Computed values

isolated Mg⁰–Si⁰ atom pair, lowest electronic state found, head-on collision, by centre-of-mass energy / scalar-relativistic CCSD(T) (remark: not checked against measurements) / classical turning point at 1000 eV 0.3659 angstrom / classical turning point at 3000 eV 0.2251 angstrom
an isolated pair of neutral N and Te atoms, lowest electronic state found, head-on collision, by centre-of-mass energy / scalar-relativistic LDA (remark: not checked against measurements) / classical turning point at 1 eV 1.448 angstrom / classical turning point at 3 eV 1.403 angstrom / classical turning point at 10 eV 1.298 angstrom / classical turning point at 30 eV 1.139 angstrom / classical turning point at 100 eV 0.902 angstrom / classical turning point at 300 eV 0.668 angstrom
an isolated pair of neutral Ar and Nb atoms, lowest electronic state found, head-on collision, by centre-of-mass energy / scalar-relativistic r2SCAN (remark: not checked against measurements) / classical turning point at 1 eV 2.161 angstrom / classical turning point at 3 eV 1.939 angstrom / classical turning point at 10 eV 1.658 angstrom / classical turning point at 30 eV 1.373 angstrom / classical turning point at 100 eV 1.061 angstrom / classical turning point at 300 eV 0.807 angstrom
Li–Li pair (neutral atoms, isolated), lowest electronic state found, head-on collision, by centre-of-mass energy / scalar-relativistic MP2 (remark: not checked against measurements; less sure, as one determinant describes the pair poorly) / classical turning point at 3 eV 1.329 angstrom / classical turning point at 10 eV 0.857 angstrom
isolated Tc⁰–Pb⁰ atom pair, lowest electronic state found, head-on collision, by centre-of-mass energy / scalar-relativistic PBE0 (remark: not checked against measurements; lacks spin-orbit coupling, which matters here) / classical turning point at 1 eV 2.054 angstrom / classical turning point at 3 eV 1.964 angstrom / classical turning point at 10 eV 1.785 angstrom / classical turning point at 30 eV 1.551 angstrom / classical turning point at 100 eV 1.257 angstrom
isolated Rh⁰–I⁰ atom pair, lowest electronic state found, head-on collision, by centre-of-mass energy / scalar-relativistic ωB97M-V (remark: not checked against measurements) / classical turning point at 1000 eV 0.718 angstrom / classical turning point at 3000 eV 0.518 angstrom
isolated Al⁰–Cu⁰ atom pair, lowest electronic state found, head-on collision, by centre-of-mass energy / scalar-relativistic PBE0 (remark: not checked against measurements) / classical turning point at 1 eV 1.693 angstrom / classical turning point at 3 eV 1.582 angstrom / classical turning point at 10 eV 1.369 angstrom / classical turning point at 30 eV 1.126 angstrom / classical turning point at 100 eV 0.878 angstrom / classical turning point at 300 eV 0.670 angstrom
isolated Be⁰–O⁰ atom pair, lowest electronic state found, head-on collision, by centre-of-mass energy / scalar-relativistic PBE0 (remark: not checked against measurements) / classical turning point at 1000 eV 0.180 angstrom / classical turning point at 3000 eV 0.0912 angstrom
isolated Fe⁰–Sn⁰ atom pair, lowest electronic state found, head-on collision, by centre-of-mass energy / scalar-relativistic Hartree-Fock (remark: not checked against measurements) / classical turning point at 1000 eV 0.615 angstrom / classical turning point at 3000 eV 0.4397 angstrom
an isolated pair of neutral S and Cd atoms, lowest electronic state found, head-on collision, by centre-of-mass energy / scalar-relativistic Hartree-Fock (remark: not checked against measurements) / classical turning point at 1 eV 2.018 angstrom / classical turning point at 3 eV 1.844 angstrom / classical turning point at 10 eV 1.589 angstrom / classical turning point at 30 eV 1.323 angstrom / classical turning point at 100 eV 1.030 angstrom / classical turning point at 300 eV 0.801 angstrom
isolated V⁰–Os⁰ atom pair, lowest electronic state found, head-on collision, by centre-of-mass energy / scalar-relativistic LDA (remark: not checked against measurements; lacks spin-orbit coupling, which matters here) / classical turning point at 1 eV 1.466 angstrom / classical turning point at 3 eV 1.435 angstrom / classical turning point at 10 eV 1.357 angstrom / classical turning point at 30 eV 1.229 angstrom / classical turning point at 100 eV 1.035 angstrom
an isolated pair of neutral Cu and Pb atoms, lowest electronic state found, head-on collision, by centre-of-mass energy / scalar-relativistic LDA (remark: not checked against measurements) / classical turning point at 1000 eV 0.671 angstrom / classical turning point at 3000 eV 0.4946 angstrom
isolated La⁰–Lu⁰ atom pair, lowest electronic state found, head-on collision, by centre-of-mass energy / scalar-relativistic MP2 (remark: not checked against measurements) / classical turning point at 1 eV 2.093 angstrom / classical turning point at 100 eV 1.246 angstrom / classical turning point at 300 eV 0.994 angstrom / classical turning point at 1000 eV 0.745 angstrom
isolated Br⁰–Tl⁰ atom pair, lowest electronic state found, head-on collision, by centre-of-mass energy / scalar-relativistic CCSD(T) (remark: not checked against measurements; lacks spin-orbit coupling, which matters here) / classical turning point at 1 eV 1.953 angstrom / classical turning point at 3 eV 1.877 angstrom / classical turning point at 10 eV 1.709 angstrom / classical turning point at 30 eV 1.484 angstrom / classical turning point at 100 eV 1.203 angstrom
isolated C⁰–Al⁰ atom pair, lowest electronic state found, head-on collision, by centre-of-mass energy / scalar-relativistic r2SCAN (remark: not checked against measurements) / classical turning point at 1 eV 1.406 angstrom / classical turning point at 3 eV 1.334 angstrom / classical turning point at 10 eV 1.178 angstrom / classical turning point at 30 eV 0.938 angstrom / classical turning point at 100 eV 0.656 angstrom / classical turning point at 300 eV 0.4576 angstrom
isolated O⁰–Sn⁰ atom pair, lowest electronic state found, head-on collision, by centre-of-mass energy / scalar-relativistic r2SCAN (remark: not checked against measurements) / classical turning point at 1 eV 1.422 angstrom / classical turning point at 3 eV 1.384 angstrom / classical turning point at 10 eV 1.289 angstrom / classical turning point at 30 eV 1.140 angstrom / classical turning point at 100 eV 0.904 angstrom / classical turning point at 300 eV 0.678 angstrom
isolated Ge⁰–Re⁰ atom pair, lowest electronic state found, head-on collision, by centre-of-mass energy / scalar-relativistic Hartree-Fock (remark: not checked against measurements; lacks spin-orbit coupling, which matters here) / classical turning point at 1 eV 2.029 angstrom / classical turning point at 3 eV 1.900 angstrom / classical turning point at 10 eV 1.675 angstrom / classical turning point at 30 eV 1.427 angstrom / classical turning point at 100 eV 1.141 angstrom
isolated H⁰–La⁰ atom pair, lowest electronic state found, head-on collision, by centre-of-mass energy / scalar-relativistic MP2 (remark: not checked against measurements) / classical turning point at 1000 eV 0.2166 angstrom
isolated Cd⁰–Hf⁰ atom pair, lowest electronic state found, head-on collision, by centre-of-mass energy / scalar-relativistic LDA (remark: not checked against measurements; lacks spin-orbit coupling, which matters here) / classical turning point at 1 eV 2.201 angstrom / classical turning point at 3 eV 2.033 angstrom / classical turning point at 10 eV 1.771 angstrom / classical turning point at 30 eV 1.496 angstrom / classical turning point at 100 eV 1.206 angstrom
an isolated pair of neutral Y and Sb atoms, lowest electronic state found, head-on collision, by centre-of-mass energy / scalar-relativistic MP2 (remark: not checked against measurements) / classical turning point at 3000 eV 0.4932 angstrom
isolated Zr⁰–Os⁰ atom pair, lowest electronic state found, head-on collision, by centre-of-mass energy / scalar-relativistic ωB97M-V (remark: not checked against measurements; lacks spin-orbit coupling, which matters here) / classical turning point at 1 eV 1.661 angstrom / classical turning point at 3 eV 1.619 angstrom / classical turning point at 10 eV 1.517 angstrom / classical turning point at 30 eV 1.367 angstrom / classical turning point at 100 eV 1.154 angstrom
isolated C⁰–Tc⁰ atom pair, lowest electronic state found, head-on collision, by centre-of-mass energy / scalar-relativistic MP2 (remark: not checked against measurements) / classical turning point at 1000 eV 0.4016 angstrom / classical turning point at 3000 eV 0.2583 angstrom
isolated Ga⁰–Re⁰ atom pair, lowest electronic state found, head-on collision, by centre-of-mass energy / scalar-relativistic LDA (remark: not checked against measurements; lacks spin-orbit coupling, which matters here) / classical turning point at 1 eV 1.834 angstrom / classical turning point at 3 eV 1.749 angstrom / classical turning point at 10 eV 1.586 angstrom / classical turning point at 30 eV 1.374 angstrom / classical turning point at 100 eV 1.110 angstrom
isolated Ba⁰–W⁰ atom pair, lowest electronic state found, head-on collision, by centre-of-mass energy / scalar-relativistic Hartree-Fock (remark: not checked against measurements) / classical turning point at 300 eV 1.022 angstrom / classical turning point at 1000 eV 0.761 angstrom / classical turning point at 3000 eV 0.560 angstrom
an isolated pair of neutral Br and Sr atoms, lowest electronic state found, head-on collision, by centre-of-mass energy / scalar-relativistic CCSD(T) (remark: not checked against measurements) / classical turning point at 1000 eV 0.625 angstrom / classical turning point at 3000 eV 0.4423 angstrom
isolated He⁰–Se⁰ atom pair, lowest electronic state found, head-on collision, by centre-of-mass energy / scalar-relativistic PBE0 (remark: not checked against measurements) / classical turning point at 1000 eV 0.2337 angstrom / classical turning point at 3000 eV 0.1336 angstrom
isolated Ag⁰–Ta⁰ atom pair, lowest electronic state found, head-on collision, by centre-of-mass energy / scalar-relativistic Hartree-Fock (remark: not checked against measurements) / classical turning point at 300 eV 0.959 angstrom / classical turning point at 1000 eV 0.726 angstrom / classical turning point at 3000 eV 0.535 angstrom
isolated Cl⁰–Nb⁰ atom pair, lowest electronic state found, head-on collision, by centre-of-mass energy / scalar-relativistic CCSD(T) (remark: not checked against measurements; less sure, as one determinant describes the pair poorly) / classical turning point at 1 eV 1.717 angstrom / classical turning point at 3 eV 1.654 angstrom / classical turning point at 10 eV 1.510 angstrom
an isolated pair of neutral P and Cr atoms, lowest electronic state found, head-on collision, by centre-of-mass energy / scalar-relativistic PBE0 (remark: not checked against measurements) / classical turning point at 1 eV 1.666 angstrom / classical turning point at 3 eV 1.573 angstrom / classical turning point at 10 eV 1.393 angstrom / classical turning point at 30 eV 1.165 angstrom / classical turning point at 100 eV 0.908 angstrom / classical turning point at 300 eV 0.687 angstrom
an isolated pair of neutral Na and Ga atoms, lowest electronic state found, head-on collision, by centre-of-mass energy / scalar-relativistic CCSD(T) (remark: not checked against measurements) / classical turning point at 1000 eV 0.4383 angstrom / classical turning point at 3000 eV 0.2887 angstrom
isolated Ti⁰–Hf⁰ atom pair, lowest electronic state found, head-on collision, by centre-of-mass energy / scalar-relativistic PBE0 (remark: not checked against measurements; lacks spin-orbit coupling, which matters here) / classical turning point at 1 eV 1.746 angstrom / classical turning point at 3 eV 1.659 angstrom / classical turning point at 10 eV 1.495 angstrom / classical turning point at 30 eV 1.300 angstrom / classical turning point at 100 eV 1.053 angstrom
an isolated pair of neutral Al and Zn atoms, lowest electronic state found, head-on collision, by centre-of-mass energy / scalar-relativistic ωB97M-V (remark: not checked against measurements) / classical turning point at 1000 eV 0.4569 angstrom / classical turning point at 3000 eV 0.3034 angstrom